Computed values

r²SCAN predicts that zirconium trialuminide (I4/mmm) (D0_23, relaxed (001)[010] shear) has a normal strain εn across the shear plane at γ = 21% of 2.4 %, a normal strain εn across the shear plane at γ = 23.4% of 3.1 %, a normal strain εn across the shear plane at γ = 24.5% of 3.5 % and a normal strain εn across the shear plane at γ = 24.9% of 3.7 %.

GGA-PBEsol gives cobalt (P6_3/mmc) (fully relaxed (11-22)[-1-123] shear deformation) a normal strain εn across the shear plane at γ = 1.4% of 0.0 %, a normal strain εn across the shear plane at γ = 3.5% of 0.3 %, a normal strain εn across the shear plane at γ = 7% of 0.9 %, a normal strain εn across the shear plane at γ = 10.5% of 1.9 %, a normal strain εn across the shear plane at γ = 12.2% of 2.6 % and a normal strain εn across the shear plane at γ = 14% of 3.3 %.